Y3RuPb3Ge2 [P-62m]; PBEsol; formation energy -0.47 eV per atom
MgCd [R-3m]; LDA; formation energy -0.07 eV per atom; vs experiment: MgCd (Pmma): formation enthalpy -16.7 kJ/mol, or -0.0867 eV/atom (298 K)
Pb3Ni2O5 [Cmmm]; r2SCAN+rVV10; formation energy -1.03 eV per atom
In3GaAl2P6 [C222]; SevenNet-l3i5 (machine-learned potential); formation energy -0.40 eV per atom
Ni5AgCu4Sn2 [Cm]; MACE-MPA-0 (machine-learned potential); formation energy -0.02 eV per atom
HgInPb [C2/m]; HSE06 (remark: doubtful: it includes the strain energy of another functional's geometry); formation energy 0.06 eV per atom
TaNbIr [Fmmm]; r2SCAN; formation energy -0.45 eV per atom
ScPt2Cu [P4/mmm]; PBEsol; formation energy -0.90 eV per atom
ZnGeF6 [P-31c]; AM05 (remark: doubtful: it includes the strain energy of another functional's geometry); formation energy -2.30 eV per atom
Zr6FeBi2 [P-62m]; MACE-MPA-0 (machine-learned potential); formation energy -0.33 eV per atom
Na2CdSiS4 [I-42m]; PET-MAD-S 1.6 (machine-learned potential); formation energy -1.07 eV per atom
LiBaYICl5 [P1]; PET-OMat-S (machine-learned potential); formation energy -2.32 eV per atom
MgTiFe4 [F-43m]; r2SCAN+rVV10 (remark: doubtful); formation energy -0.02 eV per atom
Co3Cu2Ni [C2/m]; SevenNet-0 (machine-learned potential); formation energy 0.08 eV per atom
Sn3PbO [Cmcm]; AM05 (remark: doubtful: it includes the strain energy of another functional's geometry); formation energy -0.28 eV per atom
Ni12AlSb3 [P4/mmm]; PBEsol; formation energy -0.25 eV per atom